[r2SCAN+rVV10] hydroxylated monoclinic HfO2(-111), with 2.3 terminal OH and 2.3 bridging OH per nm², surface Hf atom (bonded to 6 O, and to F of the adsorbate; 1.5 Å below the adsorbate-free surface's top heavy atom; one of 2 alike) beside reacted XeF2 (split into Xe (on Hf) and 2 × F (on Hf)), coverage 0.76 per nm² (remark: other products may be lower): shortest bond length Hf-O = 2.12 Å, longest bond length Hf-O = 2.21 Å, bond length Hf-F (to the adsorbate) = 1.94 Å